We ran r²SCAN on the defect of charge −1 in silicon comprising 1 added C, 1 added N, 2 added H and 1 missing Si (geometry 698363) and found that its relative energy (starting structure = 0) is -1.68 eV.